Formula	Space group	System	Method	Mean atomic volume [Å³/atom]
Ge3 Pt7 Si5 Ti1	Pm	+0.75% uniaxial strain along [100]	DFT (LDA)	15.3